gaseous Pt(C2H5)(acac)2I (acac: acetylacetonate) was studied in ωB97X-D3(BJ), where its molecular dipole moment equals 5.12 D.
Within ωB97X-D3(BJ), gaseous BBr2PH2 is found to have a molecular dipole moment of 1.04 D.
Within ωB97X-D3(BJ), gaseous In(GeH2CH3)(CH3)2 is found to have a molecular dipole moment of 0.91 D.
gaseous IrO(CH2CHCH2)(CO)3 was studied in ωB97X-D3(BJ) (remark: a species has a lower, rearranged form), where its molecular dipole moment equals 3.56 D.